Relaxed structures from a DFT study of these cases:
- an O vacancy with added H near the interface of monoclinic HfO2(001) on amorphous SiO2
- an O vacancy near the interface of monoclinic HfO2(001) on amorphous SiO2

They can include metastable forms and reference structures, such as a clean host or a free molecule. Learned potentials proposed many of the starting structures, and made any amorphous part.

A periodic cell (HHf50O177Si39, charge +4, net moment 1 μB), relaxed in r2SCAN:
267
Lattice="11.4649 0 0 0.1224 11.5557 0 0 0 26.6217" pbc="T T T"
O 0.539 4.091 0.03
O 10.508 1.825 0.1
O 1.256 6.739 0.13
O 2.909 8.663 0.108
O 7.953 8.814 0.127
O 3.438 11.329 0.062
O 6.166 4.173 0.298
O 2.774 2.285 0.525
O 9.661 5.268 0.528
O 0.59 9.304 0.46
O 7.373 0.313 0.66
O 5.344 7.019 0.744
Hf 5.485 11.392 0.819
Hf 9.994 8.975 0.978
Hf 3.457 6.813 1.124
Hf 0.797 2.223 1.198
Hf 7.784 4.445 1.224
Hf 9.222 0.755 1.423
Hf 4.747 3.203 1.385
Hf 0.114 5.535 1.584
Hf 6.805 7.917 1.64
Hf 2.371 10.103 1.552
O 1.179 0.299 1.774
O 8.287 2.601 1.764
O 3.622 4.883 1.755
O 5.885 9.677 1.897
O 10.685 7.332 2.001
O 5.503 1.413 2.353
O 7.746 6.126 2.435
O 10.163 10.647 2.414
O 0.917 3.75 2.54
O 3.286 8.358 2.589
O 10.794 1.714 2.721
O 8.62 8.623 2.709
O 3.93 10.975 2.678
O 6.32 3.974 2.816
O 1.729 6.272 2.764
O 3.584 2.835 3.246
O 10.34 5.086 3.209
O 8.15 0.508 3.257
O 1.268 9.726 3.286
O 5.886 7.537 3.478
Hf 7.159 2.25 3.687
Hf 2.63 4.586 3.702
Hf 9.5 6.947 3.706
Hf 4.867 9.318 3.746
Hf 0.339 11.537 3.676
Hf 3.978 1.033 4.046
Hf 8.677 10.258 4.099
Hf 10.868 3.319 4.161
Hf 6.332 5.644 4.165
Hf 1.769 7.911 4.158
O 1.955 0.759 4.406
O 8.863 3.016 4.486
O 4.33 5.367 4.469
O 6.665 9.996 4.458
O 11.233 7.525 4.569
O 5.873 1.284 5.033
O 1.322 3.603 5.1
O 8.234 5.901 5.099
O 10.556 10.523 5.056
O 3.66 8.221 5.165
O 11.159 1.444 5.325
O 4.367 10.698 5.322
O 6.604 3.75 5.387
O 2.066 6.05 5.399
O 8.955 8.359 5.368
O 3.607 2.004 5.931
O 1.37 8.937 5.947
O 8.283 11.277 5.92
O 10.506 4.358 5.955
O 5.97 6.553 6.051
Hf 1.599 1.716 6.294
Hf 8.481 4.037 6.346
Hf 6.285 10.945 6.289
Hf 3.946 6.335 6.363
Hf 10.848 8.598 6.351
Hf 9.901 0.401 6.712
Hf 5.332 2.727 6.729
Hf 0.77 5.047 6.782
Hf 7.709 7.32 6.784
Hf 3.118 9.632 6.753
O 2.136 11.413 7.046
O 8.967 2.218 7.123
O 4.349 4.5 7.141
O 6.712 9.097 7.09
O 11.325 6.839 7.244
O 6.213 1.022 7.663
O 1.659 3.343 7.722
O 10.889 10.255 7.654
O 8.586 5.636 7.765
O 4.019 7.923 7.777
O 0.102 1.278 7.935
O 4.782 10.502 7.92
O 7.017 3.61 7.992
O 2.45 5.922 8.039
O 9.356 8.175 8.035
O 8.844 0.075 8.53
O 4.306 2.409 8.604
O 11.179 4.714 8.64
O 2.046 9.279 8.569
O 6.673 7.019 8.695
Hf 7.903 1.859 8.906
Hf 5.691 8.79 8.92
Hf 1.067 11.085 8.873
Hf 3.326 4.179 8.964
Hf 10.235 6.509 9.082
Hf 4.707 0.548 9.29
Hf 0.12 2.876 9.361
Hf 7.111 5.182 9.435
Hf 2.5 7.488 9.414
Hf 9.394 9.815 9.356
O 2.691 0.239 9.682
O 7.398 9.562 9.696
O 5.091 4.886 9.844
O 9.62 2.448 9.859
O 0.551 7.162 9.936
O 11.272 10.1 10.222
O 6.577 0.825 10.265
O 2.032 3.072 10.319
O 8.976 5.348 10.381
O 4.386 7.743 10.447
O 0.422 0.982 10.52
O 7.311 3.275 10.545
O 5.134 10.189 10.494
O 2.816 5.542 10.62
O 9.668 7.909 10.752
O 8.983 10.919 11.149
O 4.291 1.429 11.173
O 11.26 3.825 11.27
O 2.147 9.014 11.308
Hf 2.273 1.311 11.438
O 6.713 6.069 11.538
Hf 9.205 3.634 11.602
Hf 7.059 10.474 11.574
Hf 4.723 5.816 11.652
H 2.468 10.601 11.708
Hf 6.138 2.162 11.83
Hf 11.532 8.232 11.763
Hf 4.011 9.276 11.923
Hf 10.755 11.509 11.851
Hf 1.528 4.59 12.066
O 7.341 8.734 12.335
Hf 8.363 7.046 12.425
O 4.992 3.819 12.468
O 1.519 6.892 12.524
O 11.006 9.822 12.737
O 9.69 1.595 12.829
O 2.533 2.88 12.849
O 7.218 0.625 12.89
O 0.98 0.525 13.024
O 7.648 3.015 13.034
O 4.086 7.595 13.033
O 5.265 10.613 13.011
O 9.329 4.965 13.088
O 10.48 7.086 13.183
O 3.259 5.331 13.277
Si 3.977 3.12 13.583
Si 2.726 6.835 13.614
O 4.784 1.628 13.65
Si 8.286 1.651 13.67
O 0.455 4.832 13.662
Si 10.55 5.605 13.979
O 1.716 9.814 14.221
Si 5.03 0.087 14.286
O 8.088 7.01 14.374
Si 0.945 11.276 14.443
O 10.863 11.092 14.937
O 3.868 3.559 15.079
O 2.308 7.389 15.065
O 3.912 11.08 15.092
O 8.229 1.645 15.281
O 6.183 0.209 15.376
Si 1.644 8.804 15.53
O 8.983 9.222 15.477
O 10.37 5.414 15.563
O 1.55 0.422 15.715
Si 8.256 7.779 15.785
O 11.541 8.716 15.871
Si 10.381 9.872 15.94
Si 6.904 1.378 16.245
O 6 2.729 16.361
O 6.799 7.959 16.42
Si 2.919 11.141 16.364
Si 4.627 3.599 16.507
O 2.464 9.604 16.684
O 4.83 5.168 16.798
O 9.097 7.04 16.974
Si 10.272 5.937 17.104
O 10.283 10.462 17.418
O 3.565 2.978 17.532
O 0.206 6.623 17.541
O 3.434 0.336 17.615
O 4.587 7.725 17.627
O 7.19 0.811 17.717
Si 6.076 8.372 17.796
Si 4.228 6.167 17.937
O 6.259 9.965 17.889
O 2.647 5.995 18.103
O 9.999 4.8 18.258
Si 3.099 1.722 18.417
O 1.521 1.744 18.71
Si 7.031 11.109 18.737
Si 1.242 6.412 18.766
Si 10.091 10.641 19.01
O 6.647 7.758 19.2
O 4.984 5.713 19.29
O 8.492 10.685 19.313
O 10.742 0.427 19.448
O 1.407 7.769 19.614
O 4.009 1.768 19.731
Si 10.717 4.456 19.71
O 0.663 5.253 19.731
O 10.794 9.409 19.801
Si 0.382 1.529 19.851
O 5.994 11.43 19.93
O 11.021 2.901 19.977
Si 6.146 6.499 20.08
O 7.395 5.534 20.365
Si 0.754 8.973 20.442
O 1.83 10.195 20.446
Si 4.84 0.818 20.731
O 9.814 4.922 20.98
O 1.179 1.07 21.215
O 5.467 6.872 21.527
O 3.681 0.035 21.591
O 5.834 1.741 21.6
Si 8.341 5.072 21.585
Si 2.195 11.305 21.581
O 5.189 4.228 22.022
O 0.516 8.554 22.007
O 7.743 3.659 22.178
Si 6.251 3.056 22.401
Si 5.031 5.738 22.585
O 8.29 6.23 22.761
O 1.692 10.674 23.025
O 3.542 5.883 23.175
Si 0.761 9.37 23.37
O 5.968 5.835 23.909
O 6.078 2.585 23.964
Si 7.356 6.615 24.033
O 10.818 9.777 24.062
O 10.117 0.673 24.339
O 1.661 4.646 24.314
O 7.02 8.171 24.324
O 11.192 2.968 24.4
Si 3.152 5.135 24.541
O 1.418 8.422 24.529
O 8.283 10.376 24.496
O 3.543 1.496 24.581
O 10.674 5.489 24.741
Si 9.8 10.747 24.811
Si 4.826 2.478 24.936
Si 0.284 4.338 25.034
O 4.111 3.942 25.057
Si 11.088 1.595 25.184
Si 7.279 9.414 25.323
O 8.104 6.055 25.38
O 1.129 1.078 25.661
O 3.207 6.221 25.775
Si 9.666 6.194 25.776
O 6.022 10.294 25.834
Si 2.762 1.117 25.946
O 10.171 7.687 26.029
Si 1.439 8.268 26.116
O 5.197 1.837 26.407
O 9.871 10.789 26.468

A periodic cell (HHf50O177Si39, net moment 1 μB), relaxed in r2SCAN:
267
Lattice="11.4649 0 0 0.1224 11.5557 0 0 0 26.6217" pbc="T T T"
O 10.486 1.84 0.105
O 0.529 4.086 0.054
O 2.871 8.648 0.089
O 7.929 8.844 0.116
O 3.443 11.324 0.092
O 1.164 6.737 0.2
O 6.136 4.168 0.3
O 2.769 2.299 0.513
O 9.639 5.3 0.538
O 0.579 9.315 0.509
O 7.445 0.254 0.629
Hf 5.669 11.409 0.691
O 5.448 7.015 0.764
Hf 3.535 6.785 0.952
Hf 9.987 9.024 0.979
Hf 0.772 2.239 1.227
Hf 7.745 4.498 1.239
Hf 9.115 0.795 1.407
Hf 4.715 3.198 1.39
Hf 0.126 5.59 1.587
Hf 2.397 10.103 1.552
Hf 6.814 7.994 1.684
O 1.183 0.32 1.779
O 8.297 2.695 1.807
O 3.596 4.902 1.75
O 5.841 9.732 1.89
O 10.622 7.361 2.004
O 5.464 1.452 2.368
O 10.121 10.697 2.4
O 0.904 3.779 2.548
O 7.741 6.17 2.465
O 3.281 8.361 2.568
O 10.805 1.754 2.745
O 8.605 8.677 2.728
O 6.284 4.029 2.821
O 1.67 6.282 2.822
O 3.847 10.974 2.782
O 3.534 2.859 3.238
O 10.327 5.126 3.244
O 8.138 0.569 3.295
O 1.237 9.742 3.273
O 5.885 7.589 3.505
Hf 0.201 0.009 3.661
Hf 7.131 2.302 3.691
Hf 2.609 4.625 3.703
Hf 9.485 6.977 3.716
Hf 4.827 9.358 3.752
Hf 3.963 1.059 4.038
Hf 1.765 7.941 4.133
Hf 8.658 10.308 4.104
Hf 10.85 3.359 4.164
Hf 6.311 5.692 4.177
O 1.927 0.788 4.42
O 8.844 3.051 4.504
O 4.311 5.403 4.473
O 6.643 10.047 4.454
O 11.22 7.568 4.566
O 5.858 1.318 5.042
O 10.538 10.559 5.05
O 1.304 3.642 5.107
O 8.213 5.934 5.121
O 3.641 8.253 5.164
O 11.139 1.476 5.345
O 6.584 3.782 5.382
O 2.053 6.087 5.419
O 8.939 8.393 5.376
O 4.359 10.729 5.354
O 3.587 2.042 5.918
O 1.355 8.986 5.925
O 8.27 11.289 5.946
O 10.489 4.376 5.981
O 5.947 6.585 6.061
Hf 1.583 1.743 6.294
Hf 10.839 8.628 6.345
Hf 6.268 10.969 6.303
Hf 8.463 4.046 6.358
Hf 3.92 6.359 6.38
Hf 9.885 0.435 6.724
Hf 5.317 2.748 6.73
Hf 0.76 5.078 6.792
Hf 7.692 7.347 6.793
Hf 3.1 9.656 6.751
O 8.935 2.227 7.126
O 4.335 4.523 7.132
O 6.698 9.125 7.092
O 2.144 11.455 7.068
O 11.306 6.868 7.235
O 6.196 1.044 7.669
O 1.644 3.364 7.722
O 10.872 10.28 7.652
O 8.575 5.651 7.778
O 3.995 7.958 7.774
O 4.768 10.518 7.94
O 0.098 1.295 7.951
O 6.994 3.629 7.982
O 2.437 5.938 8.046
O 9.338 8.197 8.037
O 1.992 9.292 8.52
O 8.841 0.101 8.558
O 4.266 2.426 8.57
O 11.182 4.745 8.647
O 6.656 7.052 8.679
Hf 5.662 8.808 8.934
Hf 1.063 11.108 8.879
Hf 7.883 1.877 8.954
Hf 3.312 4.21 8.972
Hf 10.215 6.52 9.086
Hf 4.7 0.587 9.3
Hf 0.151 2.908 9.371
Hf 7.113 5.209 9.43
Hf 9.374 9.832 9.358
Hf 2.477 7.55 9.451
O 2.693 0.18 9.737
O 7.386 9.545 9.718
O 9.632 2.551 9.777
O 5.062 4.952 9.817
O 0.523 7.139 9.93
O 11.254 10.12 10.213
O 6.564 0.781 10.251
O 2.056 3.098 10.323
O 8.96 5.419 10.43
O 4.384 7.76 10.42
O 0.433 0.996 10.539
O 7.222 3.397 10.514
O 5.122 10.2 10.52
O 2.789 5.571 10.636
O 9.681 7.935 10.743
O 4.314 1.519 11.127
O 2.1 8.916 11.159
O 8.974 10.924 11.157
O 11.266 3.813 11.276
Hf 2.308 1.237 11.483
O 6.691 6.12 11.521
Hf 9.155 3.539 11.575
Hf 4.71 5.867 11.621
Hf 7.056 10.434 11.608
Hf 0.102 8.236 11.731
Hf 6.214 2.156 11.807
Hf 10.748 11.511 11.839
Hf 3.868 9.395 11.885
Hf 1.538 4.555 12.047
H 3.079 11.123 12.258
Hf 8.414 6.988 12.351
O 7.488 8.724 12.365
O 5.031 3.843 12.457
O 1.476 6.877 12.567
O 11.028 9.828 12.737
O 7.239 0.574 12.949
O 9.703 1.582 12.88
O 2.563 2.86 12.853
O 4.02 7.694 13.008
O 0.893 0.551 13.061
O 7.616 3.016 13.131
O 9.33 4.907 13.076
O 5.365 10.522 13.053
O 10.486 7.043 13.162
O 3.291 5.366 13.271
Si 4.034 3.092 13.524
O 4.83 1.598 13.619
Si 2.724 6.855 13.588
Si 8.282 1.636 13.683
O 0.474 4.772 13.67
Si 10.559 5.547 13.927
Si 5.07 0.058 14.244
O 1.696 9.791 14.219
O 8.096 6.926 14.347
Si 0.903 11.248 14.428
O 3.912 3.51 15.039
O 10.844 11.038 14.992
O 3.911 11.091 15.038
O 2.325 7.369 15.076
O 8.234 1.607 15.312
O 6.149 0.192 15.424
O 10.389 5.37 15.536
Si 1.659 8.779 15.517
O 8.991 9.14 15.492
O 1.527 0.384 15.71
Si 8.257 7.69 15.738
O 0.1 8.672 15.909
Si 10.38 9.799 15.954
Si 6.907 1.35 16.253
Si 2.927 11.123 16.303
O 6.014 2.709 16.417
O 6.8 7.887 16.393
Si 4.629 3.567 16.471
O 2.496 9.585 16.66
O 4.811 5.143 16.765
O 9.076 6.957 16.964
Si 10.271 5.874 17.064
O 10.254 10.36 17.45
O 3.551 2.962 17.502
O 0.19 6.572 17.542
O 3.443 0.313 17.569
O 4.6 7.692 17.634
O 7.202 0.774 17.732
Si 6.105 8.31 17.771
Si 4.229 6.132 17.914
O 6.311 9.9 17.88
O 2.648 5.975 18.105
O 10.014 4.727 18.227
Si 3.106 1.689 18.372
O 1.529 1.703 18.691
Si 7.041 11.065 18.733
Si 1.233 6.372 18.755
Si 10.088 10.585 19.03
O 6.68 7.681 19.167
O 4.999 5.65 19.251
O 10.756 0.376 19.427
O 8.492 10.659 19.353
O 1.384 7.724 19.611
O 4.014 1.728 19.69
Si 10.722 4.4 19.683
O 0.669 5.197 19.713
Si 0.397 1.476 19.834
O 10.788 9.373 19.855
O 5.971 11.363 19.905
O 11.03 2.845 19.957
Si 6.163 6.427 20.05
O 7.405 5.452 20.331
O 1.839 10.145 20.444
Si 0.759 8.924 20.47
Si 4.842 0.784 20.7
O 9.817 4.865 20.947
O 1.187 1.017 21.197
O 5.86 1.715 21.526
O 5.479 6.825 21.477
O 3.685 0.009 21.568
Si 8.346 5.018 21.571
Si 2.202 11.254 21.586
O 5.23 4.196 21.978
O 0.557 8.493 22.026
O 7.762 3.6 22.166
Si 6.258 3.008 22.384
Si 5.037 5.702 22.559
O 8.305 6.195 22.71
O 1.71 10.618 23.017
O 3.544 5.832 23.098
Si 0.742 9.336 23.396
O 6.06 2.489 23.915
O 6 5.824 23.855
O 10.767 9.81 23.938
Si 7.388 6.602 24.005
O 10.121 0.699 24.328
O 7.102 8.164 24.266
O 11.242 2.981 24.416
O 1.695 4.702 24.357
O 8.271 10.409 24.498
O 3.526 1.432 24.589
Si 3.211 5.185 24.557
O 1.328 8.408 24.585
O 10.691 5.494 24.76
Si 9.801 10.761 24.799
Si 4.801 2.437 24.907
O 4.124 3.893 24.932
Si 0.325 4.36 25.066
Si 11.086 1.608 25.206
O 8.129 6.021 25.332
Si 7.263 9.415 25.302
O 1.119 1.058 25.667
O 3.448 6.233 25.706
O 5.932 10.204 25.721
Si 9.676 6.213 25.787
Si 2.752 1.093 25.978
O 10.129 7.726 26.004
Si 1.372 8.221 26.187
O 5.208 1.834 26.376
O 9.968 10.764 26.417

A periodic cell (HHf50O177Si39, charge -1), relaxed in r2SCAN:
267
Lattice="11.4649 0 0 0.1224 11.5557 0 0 0 26.6217" pbc="T T T"
O 10.492 1.831 0.107
O 0.532 4.078 0.057
O 2.871 8.641 0.093
O 7.93 8.839 0.119
O 3.447 11.316 0.09
O 1.153 6.73 0.192
O 6.148 4.164 0.302
O 2.773 2.29 0.52
O 9.644 5.293 0.533
O 0.581 9.308 0.521
O 7.449 0.241 0.633
Hf 5.67 11.406 0.716
O 5.436 7.007 0.775
Hf 3.524 6.776 0.978
Hf 9.987 9.016 0.99
Hf 0.775 2.226 1.234
Hf 7.755 4.486 1.246
Hf 9.119 0.784 1.416
Hf 4.73 3.194 1.405
Hf 0.129 5.58 1.593
Hf 2.403 10.097 1.56
O 3.598 4.883 1.746
Hf 6.814 7.98 1.688
O 1.184 0.308 1.776
O 8.305 2.68 1.801
O 5.848 9.721 1.888
O 10.622 7.349 1.997
O 5.473 1.438 2.365
O 10.13 10.683 2.403
O 7.744 6.159 2.46
O 0.915 3.765 2.551
O 3.286 8.355 2.562
O 10.808 1.742 2.741
O 8.609 8.665 2.726
O 6.293 4.013 2.821
O 1.687 6.276 2.803
O 3.861 10.972 2.774
O 10.335 5.115 3.238
O 8.146 0.557 3.295
O 3.566 2.859 3.265
O 1.258 9.742 3.293
O 5.895 7.583 3.507
Hf 0.209 0.004 3.673
Hf 7.138 2.289 3.701
Hf 2.61 4.614 3.714
Hf 9.486 6.967 3.723
Hf 4.832 9.348 3.756
Hf 3.968 1.046 4.056
Hf 1.762 7.924 4.141
Hf 8.664 10.295 4.117
Hf 10.86 3.344 4.172
Hf 6.315 5.682 4.184
O 1.933 0.805 4.399
O 8.85 3.042 4.494
O 4.315 5.402 4.455
O 6.649 10.034 4.452
O 11.216 7.564 4.554
O 5.867 1.313 5.037
O 1.315 3.622 5.113
O 8.22 5.923 5.114
O 3.638 8.248 5.142
O 10.554 10.54 5.055
O 11.139 1.458 5.335
O 4.368 10.72 5.346
O 6.596 3.778 5.384
O 2.05 6.065 5.399
O 8.939 8.383 5.375
O 8.28 11.272 5.942
O 3.598 1.984 5.969
O 10.495 4.36 5.965
O 1.357 8.906 5.956
O 5.947 6.57 6.057
Hf 1.579 1.706 6.321
Hf 6.276 10.947 6.312
Hf 8.477 4.04 6.357
Hf 3.91 6.349 6.377
Hf 10.835 8.608 6.364
Hf 9.915 0.398 6.739
Hf 5.321 2.756 6.739
Hf 3.093 9.65 6.745
Hf 0.773 5.043 6.806
Hf 7.686 7.339 6.803
O 2.047 11.382 6.981
O 8.941 2.208 7.115
O 4.33 4.516 7.11
O 6.695 9.111 7.101
O 11.286 6.828 7.218
O 6.202 1.029 7.655
O 1.661 3.326 7.728
O 3.993 7.945 7.729
O 10.871 10.25 7.665
O 8.567 5.636 7.764
O 0.075 1.279 7.945
O 4.765 10.512 7.929
O 7.016 3.621 7.986
O 2.43 5.905 8.027
O 9.329 8.176 8.041
O 8.812 0.065 8.539
O 4.41 2.506 8.628
O 11.146 4.682 8.613
O 2.072 9.327 8.561
O 6.674 7.031 8.681
Hf 7.893 1.86 8.912
Hf 1.107 11.092 8.939
Hf 3.315 4.206 8.999
Hf 5.61 8.778 8.958
Hf 10.207 6.48 9.067
Hf 4.676 0.595 9.27
O 2.664 0.565 9.412
Hf 0.177 2.865 9.386
Hf 7.083 5.193 9.442
Hf 9.339 9.812 9.376
Hf 2.482 7.533 9.471
O 9.618 2.454 9.838
O 5.085 4.924 9.838
O 7.321 9.528 9.753
O 0.496 7.072 9.894
O 11.217 10.051 10.208
O 6.591 0.81 10.258
O 2.034 3.168 10.328
O 4.432 7.636 10.29
O 8.955 5.344 10.399
O 0.391 1.005 10.53
O 7.305 3.274 10.53
O 4.989 10.222 10.528
O 2.797 5.587 10.634
O 9.642 7.872 10.739
O 2.07 8.736 11.12
O 4.308 1.42 11.159
O 8.956 10.882 11.177
O 11.251 3.861 11.259
Hf 2.28 1.113 11.498
O 6.714 6.112 11.517
Hf 9.215 3.601 11.574
Hf 4.689 6.003 11.587
Hf 7.009 10.421 11.626
Hf 0.092 8.183 11.697
Hf 6.122 2.159 11.799
Hf 10.788 11.439 11.825
Hf 3.601 9.814 11.939
Hf 1.567 4.539 12.058
O 4.993 3.817 12.419
Hf 8.395 7.01 12.388
O 7.518 8.748 12.425
O 1.407 6.809 12.594
O 11.053 9.757 12.749
O 9.672 1.591 12.782
H 3.213 11.503 12.822
O 7.217 0.618 12.891
O 2.547 2.865 12.89
O 3.911 7.845 12.895
O 7.629 3.015 13.025
O 0.765 0.624 13.113
O 9.333 4.893 13.103
O 5.387 10.562 13.08
O 3.345 5.449 13.239
O 10.457 7.024 13.183
Si 4.014 3.107 13.529
Si 2.725 6.931 13.523
Si 8.282 1.652 13.621
O 4.852 1.641 13.685
O 0.459 4.709 13.679
Si 10.579 5.534 13.936
O 1.723 9.862 14.222
Si 5.049 0.079 14.271
O 8.06 6.903 14.382
Si 0.891 11.305 14.454
O 3.95 3.612 15.027
O 2.341 7.411 15.037
O 10.844 11.039 15.031
O 3.987 11.062 15.179
O 8.25 1.658 15.254
O 6.197 0.215 15.395
O 10.393 5.367 15.548
Si 1.66 8.802 15.486
O 8.982 9.126 15.504
O 1.552 0.423 15.726
Si 8.241 7.681 15.758
O 0.097 8.648 15.852
Si 10.383 9.772 15.947
Si 6.938 1.382 16.211
O 6.039 2.735 16.404
O 6.793 7.891 16.428
Si 2.912 11.125 16.355
Si 4.654 3.594 16.459
O 2.435 9.595 16.685
O 4.844 5.155 16.826
O 9.062 6.945 16.984
Si 10.263 5.872 17.07
O 3.569 2.944 17.46
O 10.272 10.293 17.463
O 0.173 6.581 17.558
O 3.377 0.295 17.661
O 7.247 0.801 17.693
O 4.588 7.72 17.659
Si 6.094 8.34 17.791
Si 4.224 6.156 17.939
O 6.314 9.93 17.882
O 2.64 5.984 18.106
O 10.011 4.72 18.233
Si 3.095 1.723 18.382
O 1.52 1.804 18.707
Si 7.058 11.108 18.704
Si 1.224 6.372 18.758
Si 10.098 10.588 19.026
O 6.658 7.725 19.202
O 4.964 5.701 19.303
O 8.501 10.695 19.343
O 10.779 0.387 19.381
O 1.367 7.722 19.622
O 4.004 1.792 19.702
Si 10.712 4.404 19.692
O 0.668 5.188 19.714
Si 0.39 1.499 19.831
O 10.782 9.398 19.896
O 5.982 11.436 19.867
O 10.994 2.848 19.996
Si 6.147 6.467 20.081
O 7.39 5.483 20.338
O 1.847 10.139 20.441
Si 0.758 8.928 20.481
Si 4.84 0.825 20.683
O 9.807 4.896 20.947
O 1.182 1.014 21.185
O 3.69 0.021 21.538
O 5.852 1.738 21.536
O 5.485 6.856 21.52
Si 8.336 5.042 21.572
Si 2.207 11.258 21.574
O 5.228 4.218 21.99
O 0.572 8.492 22.036
O 7.758 3.62 22.164
Si 6.255 3.029 22.394
Si 5.036 5.718 22.585
O 8.296 6.213 22.715
O 1.722 10.625 23.01
O 3.54 5.845 23.117
Si 0.753 9.345 23.402
O 6.066 2.503 23.923
O 6.001 5.825 23.878
O 10.774 9.818 23.93
Si 7.386 6.612 24.018
O 10.122 0.697 24.332
O 7.093 8.172 24.272
O 11.239 2.978 24.419
O 1.697 4.689 24.358
O 8.276 10.405 24.5
O 3.535 1.434 24.594
Si 3.207 5.186 24.573
O 1.335 8.42 24.593
O 10.695 5.491 24.759
Si 9.805 10.758 24.804
Si 4.807 2.441 24.918
O 4.127 3.895 24.933
Si 0.326 4.355 25.072
Si 11.091 1.603 25.211
O 8.136 6.027 25.333
Si 7.262 9.422 25.313
O 1.127 1.053 25.66
O 3.438 6.231 25.721
O 5.933 10.213 25.724
Si 9.684 6.215 25.789
Si 2.759 1.088 25.983
O 10.132 7.729 25.997
Si 1.372 8.218 26.195
O 5.215 1.835 26.383
O 9.976 10.756 26.418
